β-Ga2O3 (space group C2/m), Be on Ga's site, on the Ga site with 4 O neighbours at a mean 1.84 Å, net spin 1 μB at charge 0 and 0 μB at charge -1; HISS (remark: the host also self-traps holes; such barriers missed their lab check, and real ones can be far lower); hole capture barrier from Marcus theory (initial charge state -1): 0.00 eV
cubic B1 N1 (space group F-43m, #216), point defect Co(B), spin-polarized, total moment 1 μB at charge state +1 and 2 μB at charge state 0; DD-r2SCAN (remark: such barriers missed their lab check, and real ones can be far lower); hole capture barrier from Marcus theory (initial charge state 0): 0.25 eV
tetragonal O4 Si1 Zr1 (space group I4_1/amd, #141), point defect V(Zr), spin-polarized, total moment 0 μB at charge state 0 and 1 μB at charge state -1, not the lowest-energy structure but a metastable one at charge state -1; DD-r2SCAN (remark: a lower electronic state was found; one charge is never the lowest (negative U); the carrier changes its orbital on the way; such barriers missed their lab check, and real ones can be far lower); Marcus-theory energy barrier to electron capture, initial charge 0: 0.24 eV; classical barrier to hole trapping by the defect in charge state -1, from configuration-coordinate curves: 0.01 eV; hole capture barrier from Marcus theory (initial charge state -1): 0.04 eV
alpha-Al2O3, Zn(Al)-H(i), spin-polarized, total moment 0 μB at charge state 0 and 1 μB at charge state -1, not the lowest-energy structure but a metastable one at charge state -1; DD-r2SCAN (remark: one charge is never the lowest (negative U); other motions may carry the capture; one vibration describes it poorly; the carrier changes its orbital on the way; from an extrapolated curve; such barriers missed their lab check, and real ones can be far lower); hole capture barrier from Marcus theory (initial charge state -1): 0.49 eV
diamond cubic Si, Al(Si)-C(i), spin-polarized, total moment 0 μB at charge state +1 and 1 μB at charge state 0, not the lowest-energy structure but a metastable one at charge state 0; r²SCAN (remark: it has rearranged away from the named sites; the same atoms are lower as another defect; such barriers missed their lab check, and real ones can be far lower); Marcus-theory energy barrier to electron capture, initial charge +1: 1.24 eV; classical barrier to hole trapping by the defect in charge state 0, from configuration-coordinate curves: 0.59 eV; hole capture barrier from Marcus theory (initial charge state 0): 0.33 eV
beta-Si3N4 (space group P6_3/m, #176), B(Si)-C(Si), spin-polarized, total moment 2 μB at charge state +1 and 1 μB at charge state 0, not the lowest-energy structure but a metastable one at charge state 0; DD-r2SCAN (remark: such barriers missed their lab check, and real ones can be far lower); hole capture barrier from Marcus theory (initial charge state 0): 0.02 eV
m-ZrO2, point defect Ag(Zr), spin-polarized, total moment 1 μB at charge state -2 and 0 μB at charge state -3; DD-r2SCAN (remark: the host also self-traps holes; such barriers missed their lab check, and real ones can be far lower); hole capture barrier from Marcus theory (initial charge state -3): 0.80 eV
ordered Hf0.5Zr0.5O2 (space group Pc, #7), point defect N(i), spin-polarized, total moment 1 μB at charge state -2 and 0 μB at charge state -3; HSE (remark: one charge is never the lowest (negative U); the same atoms are lower as another defect; the host also self-traps holes; such barriers missed their lab check, and real ones can be far lower); hole capture barrier from Marcus theory (initial charge state -3): 0.22 eV
bixbyite In2O3, point defect Br(O), spin-polarized, total moment 1 μB at charge state +2 and 0 μB at charge state +1; DD-r2SCAN (remark: from an extrapolated curve; such barriers missed their lab check, and real ones can be far lower); Marcus-theory energy barrier to electron capture, initial charge +2: 0.43 eV
zincblende ZnS (space group F-43m, #216), point defect Ag(Zn), spin-polarized, total moment 1 μB at charge state 0 and 0 μB at charge state -1; HSE (remark: such barriers missed their lab check, and real ones can be far lower); hole capture barrier from Marcus theory (initial charge state -1): 0.13 eV
low quartz (SiO2), C(O)-Cu(i), spin-polarized, total moment 1 μB at charge state 0 and 0 μB at charge state -1, not the lowest-energy structure but a metastable one at charge state 0; HSE (remark: the carrier moves to other atoms on the way, and a lower barrier may exist; one vibration describes it poorly; such barriers missed their lab check, and real ones can be far lower); hole capture barrier from Marcus theory (initial charge state -1): 1.85 eV
Si2N2O (space group Cmc21), Sc on Si's site, net spin 1 μB at charge 0 and 0 μB at charge -1; DD-r2SCAN (remark: such barriers missed their lab check, and real ones can be far lower); hole capture barrier from Marcus theory (initial charge state -1): 0.07 eV
wurtzite GaN, S(N)-V(Ga), spin-polarized, total moment 3 μB at charge state +1 and 2 μB at charge state 0, not the lowest-energy structure but a metastable one at charge state 0; HSE (remark: the spin is unsure; the carrier changes its orbital on the way; such barriers missed their lab check, and real ones can be far lower); Marcus-theory energy barrier to electron capture, initial charge +1: 0.92 eV; classical barrier to hole trapping by the defect in charge state 0, from configuration-coordinate curves: 0.15 eV; hole capture barrier from Marcus theory (initial charge state 0): 0.14 eV
monoclinic HfO2 (space group P2_1/c, #14), H(i)-O(i), spin-polarized, total moment 1 μB at charge state -2 and 0 μB at charge state -3, not the lowest-energy structure but a metastable one at charge state -2; r²SCAN (remark: one charge is never the lowest (negative U); the pair isn't bound at some charges; such barriers missed their lab check, and real ones can be far lower); Marcus-theory energy barrier to electron capture, initial charge -2: 0.11 eV
3C-SiC (space group F-43m, #216), point defect W(Si), spin-polarized, total moment 0 μB at charge state +2 and 1 μB at charge state +1; HISS (remark: such barriers missed their lab check, and real ones can be far lower); Marcus-theory energy barrier to electron capture, initial charge +2: 0.89 eV; classical barrier to hole trapping by the defect in charge state +1, from configuration-coordinate curves: 0.53 eV; hole capture barrier from Marcus theory (initial charge state +1): 0.52 eV
monoclinic Ga1 In1 O4 Zn1 (space group P2/m, #10), Sn(Ga)-F(i), ordered-cation model, N↑ − N↓ equivalent to 1 μB at q = +1 and 0 μB at q = 0; DD-r2SCAN (remark: one vibration describes it poorly; from an extrapolated curve; such barriers missed their lab check, and real ones can be far lower); Marcus-theory energy barrier to electron capture, initial charge +1: 0.21 eV; classical barrier to hole trapping by the defect in charge state 0, from configuration-coordinate curves: 0.01 eV; hole capture barrier from Marcus theory (initial charge state 0): 0.03 eV